DFT results

Task: estimate the GGA-PBE result for CoPt (I41/amd).
Answer: net magnetic moment 1.12 μB per atom
Experimentally, CoPt (L1_0, P4/mmm) has a saturation moment per atom of 0.95 μB (sample only partially ordered, neutron diffraction).

Task: estimate the r2SCAN+rVV10 result for cubic LaBi (Fm-3m, No. 225).
Answer: net magnetic moment 0.00 μB per atom

Q: What does HSE give for monoclinic CaBe2F6 (P2, No. 3)?
A: The net magnetic moment is 0.00 μB per atom.

Q: What does r2SCAN+U+rVV10 give for monoclinic Mn2MoO4 (C2/c, No. 15)?
A: The net magnetic moment is 0.00 μB per atom.

Q: What does r2SCAN+rVV10 give for tetragonal RbMnAs (P4/nmm, No. 129)?
A: The net magnetic moment is 0.00 μB per atom.

Task: estimate the r2SCAN+D4 result for tetragonal Th2AlH4 (I4/mcm, No. 140).
Answer: net magnetic moment 0.00 μB per atom

Task: estimate the r²SCAN result for tetragonal AgGaI4 (I-4, No. 82).
Answer: net magnetic moment 0.00 μB per atom

Task: estimate the r²SCAN result for hexagonal BaIr3As2 (P6/mmm, No. 191).
Answer: net magnetic moment 0.00 μB per atom

Q: What does HSEsol give for monoclinic ICl (P21/c, No. 14)?
A: The net magnetic moment is 0.00 μB per atom.

Q: What does r2SCAN+rVV10 give for Cs2CdI4 (I-42d)?
A: The net magnetic moment is 0.00 μB per atom.

Q: What does r²SCAN give for SiAs (R3m)?
A: The net magnetic moment is 0.00 μB per atom.

Task: estimate the r²SCAN result for hexagonal K2RuO4 (P-62m, No. 189).
Answer: net magnetic moment 0.00 μB per atom

Task: estimate the r²SCAN result for Lu3Mg2ZnGa3 (Amm2).
Answer: net magnetic moment 0.00 μB per atom

Task: estimate the GGA-PBE result for Zr2VOs3 (P63/mmc).
Answer: net magnetic moment 0.00 μB per atom

Q: What does r²SCAN give for hexagonal ZrMn6Sn4P2 (P6/mmm, No. 191)?
A: The net magnetic moment is 0.00 μB per atom.

Task: estimate the r2SCAN+U result for monoclinic MnTaO3F (P21, No. 4).
Answer: net magnetic moment 0.00 μB per atom

Task: estimate the HSEsol result for tetragonal K2Li3InTe4 (P42/nnm, No. 134).
Answer: net magnetic moment 0.00 μB per atom

Task: estimate the optB86b-vdW result for trigonal Pa2Ti (P-3m1, No. 164).
Answer: net magnetic moment 0.00 μB per atom

Q: What does r2SCANh give for monoclinic RbInCrF4 (Cm, No. 8)?
A: The net magnetic moment is 0.00 μB per atom.

Task: estimate the r2SCAN+rVV10 result for RbAlO2 (Fd-3m).
Answer: net magnetic moment 0.00 μB per atom

Task: estimate the r²SCAN result for orthorhombic RbKPd2F6 (Pmma, No. 51).
Answer: net magnetic moment 0.00 μB per atom

Task: estimate the r²SCAN result for tetragonal CsTl2AlF6 (I4/mmm, No. 139).
Answer: net magnetic moment 0.00 μB per atom

Task: estimate the r2SCAN+rVV10 result for orthorhombic CuCrZrSe4 (Imma, No. 74).
Answer: net magnetic moment 0.00 μB per atom

Q: What does GGA-PBE give for pyrite-type OsS2?
A: The net magnetic moment is 0.00 μB per atom.

Task: estimate the r2SCAN+rVV10 result for orthorhombic TlPbF3 (Pnma, No. 62).
Answer: net magnetic moment 0.00 μB per atom

Task: estimate the r²SCAN result for SrCaSi2N4 (I-4).
Answer: net magnetic moment 0.00 μB per atom

Q: What does r²SCAN give for tetragonal LaAu2ZnSi (I4mm, No. 107)?
A: The net magnetic moment is 0.00 μB per atom.

Q: What does r2SCAN+rVV10 give for ZrI2Cl (Pmm2)?
A: The net magnetic moment is 0.00 μB per atom.

Task: estimate the r2SCAN+rVV10 result for tetragonal K2GdAlSe4 (I-42m, No. 121).
Answer: net magnetic moment 0.88 μB per atom

Q: What does vdW-DF-cx give for tetragonal Ca2MgSnS4 (P4/mmm, No. 123)?
A: The net magnetic moment is 0.00 μB per atom.

Task: estimate the r²SCAN result for cubic Mn2TaN4 (Fd-3m, No. 227).
Answer: net magnetic moment 0.57 μB per atom

Task: estimate the r²SCAN result for hexagonal Hf6Pt2As (P-62m, No. 189).
Answer: net magnetic moment 0.00 μB per atom